Simulation summary

Q: What does PBEsol give for InGaAsN (Pmc21)?
A: The mixing energy relative to InGaN2 and InGaAs2 in the Pmc21 structure is 94.36 meV/atom.